{"formula": "Na2ZnSnS4", "sg": "No. 121", "xc": "PET-MAD-S 1.6 (machine-learned potential)", "bulk elastic modulus [GPa]": 41}
{"formula": "HfTiW2Si4", "sg": "No. 47", "xc": "r²SCAN", "mean atomic volume [Å³/atom]": 15.0}
{"formula": "Sn2PbCdTe4", "sg": "No. 65", "xc": "GGA-PBEsol", "E_form [eV per atom]": -0.30}
{"formula": "CoInAlSe4", "sg": "No. 82", "xc": "HSE06", "calculated density [g cm⁻³]": 4.689, "average nearest-neighbor distance ⟨dNN⟩ [angstrom]": 2.435, "lattice constant a [angstrom]": 5.769, "c [angstrom]": 10.99, "average Co-site bond length (4 nearest neighbors) [angstrom]": 2.459}
{"formula": "CoNiAs", "sg": "No. 62", "xc": "HSE06", "DOS near EF (about ±0.4 eV) [states/eV per atom]": 0.255}
{"formula": "AuGaSeTe", "sg": "No. 187", "case": "lattice parameters set to InGaSeTe values", "xc": "r²SCAN+D3(BJ)", "DOS near EF (about ±0.2 eV) [states/eV per atom]": 0.312}
{"formula": "Cd2SnZnO4", "sg": "No. 44", "xc": "LDA", "remark": "doubtful: it relaxed to a cell whose proportions differ from the given one's by over 8%", "E_form [eV per atom]": -1.19}
{"formula": "TlSe-type In0.5Ga0.5Te", "case": "ε_biax = -3% in the (100) plane", "xc": "r²SCAN", "c [angstrom]": 6.581, "calculated density [g cm⁻³]": 6.102, "average nearest-neighbor distance ⟨dNN⟩ [angstrom]": 2.802, "shortest Te–neighbor distance in the first coordination shell [angstrom]": 2.639, "maximum distance from Te to its first-shell neighbors [angstrom]": 2.639, "relative change in the (100) interplanar spacing [%]": 2.904}